DFT results

Mg2TeO5 in Cmcm
functional: DFT-PBEsol
incompressibility: 124 GPa